Cr single atom on freestanding graphene with a one-hexagon pore whose 6 edge atoms are singly passivated by F
functional: HSE06+rVV10 on r²SCAN+rVV10 geometries
remark: the same calculation in r2SCAN+rVV10 missed its lab check; a lower state that displaces an atom of the sheet isn't counted
binding energy at the most stable site, relative to the free atom (positive = bound): 0.32 eV
energy relative to an adatom on the pristine sheet at its deepest site: -0.07 eV

Ni on free-standing pristine 1L h-BN under +6% biaxial strain (tensile)
functional: r²SCAN+rVV10
remark: this method missed its lab check
binding energy at the most stable site, relative to the free atom (positive = bound): 1.13 eV
E_TS (through-sheet penetration, free atom = 0): 0.79 eV
formation energy at the most stable site, referenced to bulk Ni: 3.72 eV
E_TS for penetration vs. bulk Ni: 5.64 eV

cubic Ag (elemental silver) (space group Fm-3m), In-Pt complex formed by replacing two Ag atoms with one In and one Pt, 2.78 Å pair in a 108-site cell, parent sites 2.90 Å apart, 4 host atoms common to both first shells
functional: PBEsol on rescaled r²SCAN geometries
remark: the same calculation in r2SCAN missed its lab check on indium's pairs in Cu and Ag
E_b (positive if bound): 0.113 eV

single Ir atom on freestanding GaS monolayer with one S vacancy in the top S layer
functional: HSE06+rVV10 on r²SCAN+rVV10 geometries
remark: the same calculation in r2SCAN+rVV10 missed its lab check
binding energy at the most stable site, relative to the free atom (positive = bound): 7.66 eV
energy relative to an adatom on the pristine sheet at its deepest site: -4.50 eV

single Ni atom on freestanding pristine monolayer 1T-PtSe2
functional: RPBE on r²SCAN+rVV10 geometries
remark: the same calculation in r2SCAN+rVV10 missed its lab check
binding energy at the most stable site, relative to the free atom (positive = bound): 2.06 eV

cubic NiAl (nickel monoaluminide) (space group Pm-3m), Ti_Al–Ti_Al defect pair, isostructural with CsCl, 108 atomic sites per supercell
functional: RPBE on rescaled r²SCAN geometries
remark: not checked against measurements; may not be converged with the k-mesh
binding energy of the lowest-energy configuration found (positive = attractive): 0.037 eV

one Cr atom on free-standing 1L 1H-MoS2 with a 21.8°-misoriented 5-7 tilt boundary with S-S bonds
functional: HSE06+rVV10 on r²SCAN+rVV10 geometries
remark: the same calculation in r2SCAN+rVV10 missed its lab check
binding energy at the most stable site, relative to the free atom (positive = bound): 4.45 eV
E_TS (through-sheet penetration, free atom = 0): -3.04 eV
energy relative to an adatom on the pristine sheet at its deepest site: -3.24 eV
relative energy of the pass-through transition state (zero: adatom on pristine sheet): -1.82 eV

cubic Cu (copper) (space group Fm-3m), Mo_Cu + N_i defect complex, 108-site cell, d_pair = 4.10 Å, 1 host neighbor in common, CN(N–Cu) = 6
functional: PBEsol on rescaled r²SCAN geometries
remark: not checked against measurements
E_b (positive if bound): 0.048 eV

one Na atom on free-standing 1L 1H-MoS2 with a 21.8°-misoriented 5-7 tilt boundary with S-S bonds
functional: RPBE on r²SCAN+rVV10 geometries
remark: the same calculation in r2SCAN+rVV10 missed its lab check
binding energy at the most stable site, relative to the free atom (positive = bound): 1.94 eV
E_TS (through-sheet penetration, free atom = 0): 1.45 eV
energy relative to an adatom on the pristine sheet at its deepest site: -1.07 eV
relative energy of the pass-through transition state (zero: adatom on pristine sheet): 2.32 eV

one Nb atom on free-standing single-layer h-BN with a tetravacancy (one N and its three neighbours) having 6 H-terminated rim atoms, one H each
functional: rev-vdW-DF2 on r²SCAN+rVV10 geometries
remark: the same calculation in r2SCAN+rVV10 missed its lab check; a lower state that displaces an atom of the sheet isn't counted
binding energy at the most stable site, relative to the free atom (positive = bound): 1.05 eV
energy relative to an adatom on the pristine sheet at its deepest site: -0.02 eV

Li on free-standing graphene with a quadruple vacancy formed by removing one C and its three nearest neighbours
functional: rev-vdW-DF2 on r²SCAN+rVV10 geometries
remark: the same calculation in r2SCAN+rVV10 missed its lab check
binding energy at the most stable site, relative to the free atom (positive = bound): 2.74 eV
E_TS (through-sheet penetration, free atom = 0): -2.63 eV
energy relative to an adatom on the pristine sheet at its deepest site: -1.43 eV
relative energy of the pass-through transition state (zero: adatom on pristine sheet): -1.32 eV

one O atom on free-standing monolayer 1H-MoS2 with O in place of one S of the upper face
functional: r²SCAN+rVV10
remark: barely checked against measurements
binding energy at the most stable site (relative to the free atom, positive if bound): 3.40 eV
energy relative to ½ O2 (at its deepest site): -0.59 eV
energy relative to an adatom on the pristine sheet (at its deepest site): -0.01 eV